First-principles data

Calculations on N vacancy in Al17O21N3 [P1] (site 1a at 0.86 0.09 0.84) with r²SCAN with HSE06 band edges (remark: further charges may be stable) yield a no. of unpaired electrons for defect charge +3 of 0.00, a no. of unpaired electrons for defect charge +2 of 1, a no. of unpaired electrons for defect charge +1 of 0.00, a no. of unpaired electrons for defect charge 0 of 1 and a no. of unpaired electrons for defect charge -1 of 0.00.
With r²SCAN with HSE06 band edges, we obtain for nitrogen incorporated on the oxygen sublattice (N(O)) in Bi12SnO20 [I23, no. 197] (8c position, (x, y, z) = (0.39, 0.39, 0.39)) (remark: further charges may be stable) a FWHM at 300 K of the luminescence from electron capture by a centre of charge 0 of 0.52 eV.
Calculations on V2O3(OH)2 [C2/m] with HSE06 yield a calculated monolayer energy gap of 2.34 eV.
With r2SCAN, we obtain for a (110) slab of CrNbN [P4/nmm, no. 129] (top layer CrNbN, then CrNbN) a work function of 3.86 eV.
With r²SCAN+rVV10, we obtain for the (121) surface of BeCdSn2As4 [I-4] (ending in half a plane of As over Sn, from the bulk band edges) an ionisation energy of 4.77 eV.
With r²SCAN+rVV10, we obtain for a (10-1) slab of diselenium pentoxide (Se2O5) [P2_1/c, no. 14] (top layer a half-occupied layer of O, then O, O, SeO, a half-occupied layer of O and Se) a direction-averaged surface stress (tensile positive) of 0.1 N/m.
Calculations on Pm on Ba's site in BaWO4 [P21/c] (site 4e at 0.5 0.56 0.85) with HSE06 (remark: further charges may be stable; 4f levels left out) yield a donor level (0/+1) above Ev of 4.37 eV and a donor level (0/+1) below Ec of 0.77 eV.
With DD-RSH-CAM, we obtain for an interstitial hydrogen atom (H(i)) in Ca6GaN5 [P6_3/mcm, no. 193] a donor level (0/+1) above Ev of 2.07 eV and a donor level (0/+1) below Ec of 0.03 eV.
With r²SCAN+rVV10 with HSE06 band edges, we obtain for a missing gold atom (v(Au)) in silver tetrachloroaurate (AgAuCl4) [C2/c, no. 15] (remark: further charges may be stable) a donor level (0/+1) above Ev of 0.39 eV, a donor level (0/+1) below Ec of 1.38 eV, an acceptor level (−1/0) above Ev of 1.12 eV and an acceptor level (−1/0) below Ec of 0.65 eV.
With DD-RSH-CAM, we obtain for a missing tellurium atom (v(Te)) in MgCdTe2 [I-42d, no. 122] (remark: further charges may be stable) a transition level (0/+2) above Ev of 1.55 eV, a transition level (0/+2) below Ec of 1.44 eV, a transition level (−2/0) above Ev of 2.56 eV and a transition level (−2/0) below Ec of 0.43 eV.
With r2SCAN, we obtain for the random-alloy phase of CuRh2S3Se [Fd-3m, no. 227] a formation energy per atom of -0.55 eV/atom.
With HSE06, we obtain for a (010) slab of NiS3O9 [Cc, no. 9] (top layer a half-occupied layer of Ni, then O, from the bulk band edges) a CBM depth below vacuum of 5.93 eV.
With r²SCAN with HSE06 band edges, we obtain for an interstitial hydrogen atom (H(i)) in yttrium oxyfluoride (YOF) [Pnma, no. 62] (at the chemical potential limit most favorable to the defect) an energy of formation for net charge +1 with the electron chemical potential at the VBM of -1.68 eV and an energy of formation for net charge -1 with the electron chemical potential at the VBM of 5.72 eV.
With r2SCAN, we obtain for a (10-11) slab of Laves phase U2Fe3Ge (top layer a half-occupied layer of U, then UFe and, on the other side, top layer a half-occupied layer of U, then 2 Fe) an averaged surface energy E_surf of 1.80 J m-2 and a mean direction-averaged surface stress (tensile positive) of 0.9 N/m.
With r2SCAN, we obtain for a (0001) slab of Zr2RuAl3 [P6_3/mmc, no. 194] (top layer 3 Al, then Zr and, on the other side, top layer Zr, then Ru) an averaged surface energy E_surf of 2.17 J m-2 and a mean direction-averaged surface stress (tensile positive) of 2.9 N/m.
With HSE06, we obtain for a missing zinc atom (v(Zn)) in MgZn3Se4 [I-42m, no. 121] (4d position, fractional coordinates 0, 0.5, 0.25) (remark: further charges may be stable) a transition level (0/+2) above Ev of 0.49 eV, a transition level (0/+2) below Ec of 2.19 eV, an acceptor level (−1/0) above Ev of 0.94 eV, an acceptor level (−1/0) below Ec of 1.74 eV, a double acceptor level (−2/−1) above Ev of 0.98 eV and a double acceptor level (−2/−1) below Ec of 1.70 eV.